Calculated properties

HSEsol run on Bi2SeTe2, 2D sheet, parallel-stacked bilayer, Te on top of Se (remark: doubtful) finished: VBM depth below vacuum = 6.2 eV
r2SCAN run on WSe2, 2D sheet, bilayer, 180° twist, Se above a hollow site finished: VBM depth below vacuum = 5.3 eV
r2SCAN+rVV10 run on WSeTe, sheet, two layers, parallel, Te over Se (remark: doubtful) finished: VBM depth below vacuum = 5.5 eV
LDA run on InTe, 2D sheet, parallel-stacked bilayer, Te on top of In (remark: doubtful) finished: VBM depth below vacuum = 5.2 eV
HSE06@PBE run on PtSe2, sheet, two layers, parallel, Se over Pt finished: VBM depth below vacuum = 5.4 eV
HSE06 run on InSe, 2D sheet, 2L, θ = 0°, Se-over-hollow registry finished: VBM depth below vacuum = 6.0 eV
HSE06 run on BiSbSeTe2, sheet (remark: doubtful) finished: VBM depth below vacuum = 5.4 eV
optB88-vdW run on WS2, 2D sheet, parallel-stacked bilayer, S on top of W (remark: doubtful) finished: VBM depth below vacuum = 5.6 eV
RPBE+D3 run on Bi2Te3, sheet, two layers, parallel, Te over a deeper Te finished: VBM depth below vacuum = 5.0 eV
PBE+D3 run on CdBr2, sheet, two layers, turned 180°, Br over Br finished: VBM depth below vacuum = 7.2 eV
r2SCAN+rVV10 run on SbGaSe2S, sheet, two layers, turned 180°, Se over Sb (remark: doubtful) finished: VBM depth below vacuum = 5.3 eV
rev-vdW-DF2 run on MoSe2, 2D sheet, bilayer, 0° twist, Se atop Se finished: VBM depth below vacuum = 5.5 eV
r2SCAN run on MoSSe, sheet, two layers, turned 180°, S over a hollow (remark: doubtful) finished: VBM depth below vacuum = 4.7 eV
r2SCAN+D3(BJ) run on InGaSSe, sheet, two layers, turned 180°, Se over S (remark: doubtful) finished: VBM depth below vacuum = 6.0 eV
PBE run on GeSb2Te4, 2D sheet (remark: doubtful) finished: VBM depth below vacuum = 4.6 eV
optB88-vdW run on InS, 2D sheet, parallel-stacked bilayer, S on top of In finished: VBM depth below vacuum = 6.4 eV
PBE+D3(BJ) run on SiSSe, sheet (remark: doubtful) finished: VBM depth below vacuum = 5.9 eV
rev-vdW-DF2 run on MoTe2, 2D sheet, bilayer, 180° twist, Te above a hollow site finished: VBM depth below vacuum = 5.1 eV
PBE+D3(BJ) run on TiSe2, 2D sheet, bilayer, 0° twist, Se atop Se finished: VBM depth below vacuum = 6.0 eV
rev-vdW-DF2 run on PbSe, 2D sheet, bilayer, one layer rotated by 180°, Pb directly above Pb (remark: doubtful) finished: VBM depth below vacuum = 6.2 eV
r2SCAN run on PtSSe, 2D sheet, bilayer, one layer rotated by 180°, Se directly above Se (remark: doubtful) finished: VBM depth below vacuum = 6.1 eV
LDA run on Ga2SeS, 2D sheet, parallel-stacked bilayer, S on top of Se (remark: doubtful) finished: VBM depth below vacuum = 5.8 eV
PBE+D3 run on BiSbSTe2, 2D sheet, bilayer, one layer rotated by 180°, Te directly above Sb (remark: doubtful) finished: VBM depth below vacuum = 4.9 eV
r2SCAN+D3(BJ) run on GaS, 2D sheet, bilayer, 180° twist, S above a hollow site finished: VBM depth below vacuum = 6.2 eV